Calculations on CdSc<sub>2</sub>Zr in P4/mmm, #123 (+1.5% biaxial strain in the (001) plane) with PBEsol yield a density of states within about 0.2 eV of the Fermi level of 1.023 states/eV per atom, a mean Fermi velocity of 2.372 10⁵ m/s and a mean in-plane stress, positive in tension of 1.127 GPa.
Calculations on Ni<sub>4</sub>AuIn in C2/m, #12 (on the lattice of Pd4AuIn) with vdW-DF-C09 yield a density of states within about 0.2 eV of the Fermi level of 1.794 states/eV per atom, a spin polarisation near the Fermi level of -57.61 % and a largest spin moment on one atom of 0.349 μB.
With SCAN, we obtain for SnSi<sub>3</sub>C<sub>2</sub>Ge<sub>2</sub> in Cm, #8 (at 1.5 GPa) a density of states within about 0.2 eV of the Fermi level of 0.225 states/eV per atom.
With HSE06, we obtain for RhAg<sub>2</sub>Cu<sub>2</sub>Al<sub>5</sub> in Cm, #8 a density of states within about 0.2 eV of the Fermi level of 0.219 states/eV per atom.
Calculations on YAgGa in C2/m with HSE06 yield a density of states within about 0.2 eV of the Fermi level of 0.392 states/eV per atom, a shear modulus (Hill average) of 43.89 GPa, a Young's modulus (Hill average) of 111.0 GPa, a Poisson's ratio (Hill average) of 0.265, a longitudinal speed of sound in a polycrystal of 4.448 km/s and a transverse speed of sound in a polycrystal of 2.515 km/s.
Calculations on Zr5Te4 in I4/m with OFR2 yield a density of states within about 0.2 eV of the Fermi level of 0.624 states/eV per atom.
Calculations on Pt<sub>3</sub>Al in Cmmm, #65 with optB88-vdW yield a density of states within about 0.2 eV of the Fermi level of 0.494 states/eV per atom and a mean Fermi velocity of 4.577 10⁵ m/s.
With HSE06, we obtain for RhCo<sub>4</sub>Ga<sub>5</sub> in P4/mmm, #123 (-0.5% uniaxial strain along [001]) a density of states within about 0.2 eV of the Fermi level of 0.315 states/eV per atom, a spin polarisation near the Fermi level of -18.21 % and a largest spin moment on one atom of 1.190 μB.
Calculations on B2 Fe3 U1 in P6/mmm, no. 191 (+3% (0001) biaxial strain) with r2SCAN yield a density of states within about 0.2 eV of the Fermi level of 0.590 states/eV per atom, an energy relative to the unstrained cell of 32.11 meV/atom and a mean in-plane stress, positive in tension of 15.39 GPa.
With PBEsol, we obtain for MoAs<sub>2</sub> in Cmc2<sub>1</sub>, #36 a density of states within about 0.2 eV of the Fermi level of 0.200 states/eV per atom.
Calculations on CoAu<sub>6</sub>In<sub>2</sub> in C2/m, #12 with PBEsol yield a density of states within about 0.2 eV of the Fermi level of 0.670 states/eV per atom, a spin polarisation near the Fermi level of -47.65 % and a largest spin moment on one atom of 1.384 μB.
With LDA, we obtain for PtNb2Te6 in C2/m (remark: doubtful: the k-mesh, or the interpolation on it, may be too coarse) a density of states within about 0.2 eV of the Fermi level of 0.545 states/eV per atom.